DFT results

| formula | system | method | remark | bond dissociation energy at 0 K [eV] |
|---|---|---|---|---|
| gas-phase dissociation Pt(CO)2(NCMe) → Pt(CO)2 + MeCN | NCMe: acetonitrile | PBE0-D3(BJ)//ωB97X-D3(BJ) | not checked against measurements | 0.45 |
| gas-phase dissociation MoMeF2 → MoMeF + F | - | PBE0-D3(BJ)//ωB97X-D3(BJ) | not checked against measurements | 5.32 |